DFT results

Q: What does r²SCAN give for the (001) face of tetragonal SrRh2Si2 (#139)?
A: The workfunction is 1.57 eV.